Computed values

crystal; symmetry; system; functional; remark; ionization energy [eV]
ordered In0.75Ga0.25Se0.75S0.25; -; sheet; revTPSS; doubtful; 6.03
tetragonal barium peroxide; I4/mmm, tetragonal; (110) surface plane, film thickness 16.0 Å; GGA-PBEsol; -; 3.21